DFT results

InGa7Sb8 (space group F-43m), (110) surface | HSE06, as a correction to r²SCAN+rVV10 | ionisation energy by HSE06: 4.74 eV | electron affinity by HSE06 at the most stable face: 3.93 eV
two-layer pseudowollastonite (calcium metasilicate) (space group C2/c, #15), (100) surface, against: GaN | HSE06, as a correction to r²SCAN | ionisation energy by HSE06: 7.07 eV | electron affinity by HSE06: 0.53 eV
chalcopyrite copper aluminum ditelluride, (110) surface | HSE06, as a correction to r²SCAN+rVV10 | ionisation energy by HSE06: 5.42 eV | electron affinity by HSE06: 3.16 eV
PbSnTe2 (space group R-3m), (10-14) surface | HSE06, as a correction to r²SCAN+rVV10 (remark: about 0.5 eV less on a face of like energy) | ionisation energy by HSE06: 4.44 eV | electron affinity by HSE06 at the most stable face: 3.79 eV